DFT results

With r2SCAN, from the Fermi surface, we obtain for MoIr2 in Pnma a mean plasma frequency of 3.80 eV.
Calculations on aluminium telluride (Al₂Te₃) in Cc, #9 with r2SCAN+rVV10 for the defects, against the other code's G0W0 band edges yield a p-type doping limit above G0W0's valence-band top of 0.44 eV and a n-type doping limit below G0W0's conduction-band bottom of 0.12 eV.
With the study of doping limits (r2SCAN+rVV10, against HSE06's band edges), we obtain for In₄SnSe₈ in R3m, #160 a n-type doping limit below the conduction-band bottom of -0.77 eV and a p-type doping limit above the valence-band top of 0.68 eV.
With r2SCAN meta-GGA, we obtain for Sc₂InS₄ in C2/m, #12 a density of 3.48 g/cm³, an energy above competing phases of 61 meV/atom and a cohesive energy of 4.89 eV/atom.
Calculations on ordered Hg₀.₇₅Cd₀.₂₅Te in P-43m, #215 with HSE06 hybrid DFT yield a computed band gap of 0.3 eV.
Calculations on Ru3Rh4 in I4/mmm with r2SCAN meta-GGA yield a computed band gap of 0.0 eV.
With the study of a defect (r2SCAN, against HSE06's band edges), we obtain for N on the O site in BaAlBO₄ in Cm, #8 a defect's formation energy in mid-gap, under the growth that favours it of 2.33 eV.
With r2SCAN meta-GGA, we obtain for dinickel trioxide (Ni₂O₃) in R-3c, #167 a volume of 9 Å³ per atom.
With derived from HSE06, and from the study of doping limits (r2SCAN+rVV10, against HSE06's band edges), we obtain for NaSi₂N₃ in Cmc2₁, #36 a span between the two doping limits of 4.53 eV.
With r2SCAN meta-GGA, we obtain for Mg2RhZn3 in R-3m a magnetic moment of 0.0 μB per atom.
With the study of doping limits (r2SCAN, against HSE06's band edges), we obtain for Cu2HgIn2S5 in Cm a n-type doping limit below the conduction-band bottom of 0.067 eV and a p-type doping limit above the valence-band top of 0.12 eV.
With r2SCAN meta-GGA, we obtain for NbSi₃₁ in Cm, #8 (remark: the magnetic order is undecided) a largest atomic moment of 0.54 μB, a magnetisation of 0.02 T and a lead of parallel spins over the best other order of -2 meV per magnetic atom.
With HSE06 hybrid DFT, we obtain for CsSmSiS4 in P212121 (remark: 4f levels left out) a computed least direct gap of 3.88 eV.
Calculations on YTa₃N₆ in Ia-3, #206 with r2SCAN meta-GGA yield a density of 9.55 g/cm³, an energy above competing phases of 44 meV/atom and a cohesive energy of 7.06 eV/atom.
Calculations on Al at an interstitial site in ordered In₀.₇₅Ga₀.₂₅Sb in P-43m, #215 with the study of a defect (r2SCAN+rVV10, against HSE06's band edges) yield a defect's formation energy in mid-gap, under the growth that favours it of 1.86 eV and an interstitial's formation energy in mid-gap, from its element of 1.78 eV.
With r2SCAN meta-GGA, we obtain for MgAl₂GeN₄ in I-42m, #121 a bulk modulus of 189 GPa.
With HSE06 hybrid DFT, we obtain for K₂PbTe₂ in P2₁/c, #14 a computed band gap of 1.7 eV.
Calculations on D019 Fe₃Ge in P6₃/mmc, #194 with r2SCAN meta-GGA yield a magnetic moment of 1.9 μB per atom. In the lab, it shows a saturation moment per atom of 1.65 μB (hexagonal D0_19 (ε), 0 K).
With a hydrogen-like model (on r2SCAN+rVV10's band mass), we obtain for S on the As site in CdGa₂SnAs₄ in I-42m, #121 (remark: a hydrogen-like estimate) a defect's donor level by HSE06, below the conduction-band bottom of 0.00 eV and a defect's deepest level by HSE06, from the nearer band edge of 0.00 eV.
Calculations on ordered Sr₀.₈Ca₀.₂O in I4/m, #87 with r2SCAN+rVV10 for the defects, against the other code's G0W0 band edges yield a p-type doping limit above G0W0's valence-band top of 0.74 eV and a n-type doping limit below G0W0's conduction-band bottom of 0.09 eV.
Calculations on LaY₃O₆ in Ia-3, #206 with r2SCAN+rVV10 yield an elongation of the equilibrium shape of 1, a flatness of the equilibrium shape of 1, a mean surface energy of the equilibrium shape of 1.09 J/m², a formation energy of a 5 nm particle of -3.695 eV per atom and a sphericity of the equilibrium shape of 0.848.
Calculations on an In₂SbSe(110) slab in P4/mmm, #123 with r2SCAN meta-GGA yield a work function of 4.4 eV.
With HSE06+D3, we obtain for Rb₂Sn₂O₃ in R-3m, #166 a formation energy of -1.5 eV per atom.
With r2SCAN meta-GGA, we obtain for the (310) surface of Zr2Ni2Ag in P4/mbm (no spin) a work function of 4.1 eV.